Calculated properties

hydrogenated amorphous silicon nitride (SiN:H) with 20% H (modelled as Si44N62H26), reaction Si-H + NH3 → Si-NH2 + H2 of one molecule with one Si-H bond, at one 1.46 Å bond picked as typical, with the attacked Si bonded to 1 H and 3 N, and the leaving H to 1 Si, with the molecule beside it, before it reacts by r²SCAN+rVV10 (remark: the glass is a bond-switching model) => internuclear distance r between the attacked silicon and the leaving hydrogen 1.47 Å, interatomic distance from the attacked Si center to the N of the reacting molecule 3.41 Å, internuclear distance r from the transferred H to the N of the attacking molecule 1.02 Å, H···H separation (leaving atom to transferred atom) 2.93 Å
hydrogenated amorphous silicon carbonitride (SiCN:H) with 39% H (modelled as Si36N22C28H54), reaction Si-H + HF → Si-F + H2 of one molecule with one Si-H bond, at one 1.5 Å bond picked for a low transition state, with the attacked Si bonded to 1 H, 2 N and 1 C, and the leaving H to 1 Si, with the molecule beside it, before it reacts by r²SCAN+rVV10 (remark: the glass is a bond-switching model) => internuclear distance r between the attacked silicon and the leaving hydrogen 1.53 Å, interatomic distance from the attacked Si center to the F of the reacting molecule 3.34 Å, internuclear distance r from the transferred H to the F of the attacking molecule 0.98 Å, H···H separation (leaving atom to transferred atom) 1.30 Å